Calculated properties

* bixbyite indium oxide [Ia-3], interstitial O adjacent to interstitial H (O_i–H_i), charge 0, spin 1/2, about C1 symmetry, nucleus: In with 6 O at 2.13 to 2.21 Å, 2.13 Å from the atom with the most spin: HSE06 (remark: this charge is never the stable one; the isotropic part lacks core polarization) smallest-magnitude principal value of the ¹¹⁵In hyperfine tensor -128 MHz, A(¹¹⁵In) principal value (second largest in magnitude) -132 MHz, largest-magnitude principal component of the indium-115 hyperfine interaction -134 MHz